First-principles data

Calculations on tetragonal Mg$_2$VRh$_3$ intermetallic (#123) with DFT-r2SCAN yield a plasma frequency of 3.01 eV, a rms Fermi velocity of 2.70 ×10⁵ m/s, a resistivity times mean free path of 17.2 ×10⁻¹⁶ Ω m², a lowest plasma frequency of 2.19 eV, a highest plasma frequency of 3.35 eV and a resistivity times mean free path along best axis of 13.8 ×10⁻¹⁶ Ω m².
With DFT-r2SCAN, we obtain for tetragonal Sr$_5$Pd$_2$Sn intermetallic (#140) a plasma frequency of 1.96 eV, a rms Fermi velocity of 2.85 ×10⁵ m/s, a resistivity times mean free path of 39.2 ×10⁻¹⁶ Ω m² and a spin polarisation of current of -13 %.